{"formula": "MnPt₂AsF₃", "sg": "P1̄", "xc": "r2SCAN+rVV10", "remark": "the magnetic order is undecided", "maximum local magnetic moment [μ_B]": 3.49, "saturation magnetisation μ_0M_s [T]": 0.43, "absolute spin polarisation at the Fermi level [%]": 20, "lowest energy among non-FM spin configurations, referenced to FM [meV per magnetic atom]": 0.0}
{"formula": "Co₂SiO₄", "sg": "I4̄2d", "xc": "HSE06", "calculated bandgap [eV]": 4.09}
{"formula": "Li4SeO5", "sg": "C2/c", "xc": "HSE06", "calculated bandgap [eV]": 4.81}
{"formula": "V₂Mn₄Si₅", "sg": "Ibam", "xc": "r2SCAN", "crystal density [g/cc]": 5.71, "decomposition energy (negative if stable) [meV per atom]": 5, "E_coh [eV/atom]": 4.58, "D(EF) [per eV per atom]": 0.53}